First-principles data

The (001) surface of YSc2Te4 [C2/m] (19.2 Å film) was studied in LDA (remark: doubtful: it includes the strain energy of another functional's geometry), where its surface energy γ equals 0.97 J m-2. the (001) Pt<sub>2</sub>Cu surface [Cmcm, orthorhombic] (d<sub>slab</sub> = 5.8 Å) was studied in PET-OMat-S (machine-learned potential), where its surface energy γ equals 1.89 J m-2. Within PET-OMat-S (machine-learned potential), the (010) surface of AgSn2Se3 [Immm] (8.6 Å film) is found to have a surface energy γ of 0.20 J m-2. Within LDA, the (100) surface of YWN3 [Ama2] (7.5 Å film) (remark: doubtful: it includes the strain energy of another functional's geometry) is found to have a surface energy γ of 1.59 J m-2. the (110) Rh<sub>2</sub>CoSe<sub>6</sub> surface [C2/m, monoclinic] (d<sub>slab</sub> = 14.3 Å) was studied in HSE06 (remark: doubtful: it includes the strain energy of another functional's geometry), where its surface energy γ equals 1.18 J m-2. Within PET-OMat-S (machine-learned potential), the (11-20) NiTe surface [R3m, rhombohedral] (d<sub>slab</sub> = 20.7 Å) is found to have a surface energy γ of 0.43 J m-2. Within HSE06, the (001) TaIr surface [Pmma, orthorhombic] (d<sub>slab</sub> = 9.6 Å) (remark: doubtful: it includes the strain energy of another functional's geometry) is found to have a surface energy γ of 2.46 J m-2. Within r2SCAN, the (010) Ag<sub>2</sub>Cu<sub>3</sub>In surface [Cm, monoclinic] (d<sub>slab</sub> = 4.6 Å) is found to have a surface energy γ of 1.16 J m-2. Within HSE06, the (001) surface of KNaZnSe2 [C2/c] (5.4 Å film) is found to have a surface energy γ of 0.26 J m-2. the (010) ZrTiO<sub>4</sub> surface [P2/c, monoclinic] (d<sub>slab</sub> = 15.4 Å) was studied in PBEsol+U (remark: doubtful: it includes the strain energy of another functional's geometry), where its surface energy γ equals 0.82 J m-2. The (11-20) surface of MgHg3SeTe3 [R3m] (9.1 Å film) was studied in PBEsol, where its surface energy γ equals 0.20 J m-2. The (0001) surface of Pt3Pd [P63/mmc] (4.6 Å film) was studied in EAM (force field), where its surface energy γ equals 1.98 J m-2. the (10-10) FeCo<sub>8</sub>Ni<sub>3</sub> surface [P-31m, trigonal] (d<sub>slab</sub> = 3.7 Å) was studied in PET-OMat-S (machine-learned potential), where its surface energy γ equals 2.50 J m-2. the (110) Sr<sub>2</sub>Nb<sub>2</sub>O<sub>7</sub> surface [C2/m, monoclinic] (d<sub>slab</sub> = 5.6 Å) was studied in HSE06, where its surface energy γ equals 0.56 J m-2. the (001) FePt<sub>2</sub>Ni<sub>6</sub> surface [C2/m, monoclinic] (d<sub>slab</sub> = 7.2 Å) was studied in SevenNet-0 (machine-learned potential), where its surface energy γ equals 1.67 J m-2. the (100) Ir<sub>8</sub>Rh surface [I4/mmm, tetragonal] (d<sub>slab</sub> = 4.1 Å) was studied in HISS (remark: doubtful: it includes the strain energy of another functional's geometry), where its surface energy γ equals 3.35 J m-2. Within r2SCAN, the (10-10) CoPdSb<sub>2</sub> surface [P-3m1, trigonal] (d<sub>slab</sub> = 6.8 Å) is found to have a surface energy γ of 0.95 J m-2. the (110) TaPt surface [P4/nmm, tetragonal] (d<sub>slab</sub> = 7.1 Å) was studied in MACE-MPA-0 (machine-learned potential), where its surface energy γ equals 1.78 J m-2. the (11-20) Ru<sub>5</sub>Ni<sub>2</sub> surface [R-3m, rhombohedral] (d<sub>slab</sub> = 4.0 Å) was studied in r2SCAN, where its surface energy γ equals 2.76 J m-2. Within optPBE-vdW, the (001) V<sub>4</sub>SbSe<sub>8</sub> surface [F-43m, cubic] (d<sub>slab</sub> = 15.3 Å) (remark: doubtful: it includes the strain energy of another functional's geometry) is found to have a surface energy γ of 0.29 J m-2. Within PET-MAD-S 1.6 (machine-learned potential), the (100) Hf<sub>2</sub>IrSi<sub>2</sub> surface [Immm, orthorhombic] (d<sub>slab</sub> = 7.5 Å) is found to have a surface energy γ of 2.61 J m-2. the (010) InAlSe<sub>2</sub> surface [C2/c, monoclinic] (d<sub>slab</sub> = 12.1 Å) was studied in BLYP (remark: doubtful: it includes the strain energy of another functional's geometry), where its surface energy γ equals 0.12 J m-2. The (010) surface of Ag2ClBr [Fmm2] (11.8 Å film) was studied in PBEsol, where its surface energy γ equals 0.08 J m-2. the (010) Cs<sub>2</sub>CaClI<sub>3</sub> surface [Immm, orthorhombic] (d<sub>slab</sub> = 6.0 Å) was studied in r2SCAN, where its surface energy γ equals 0.13 J m-2.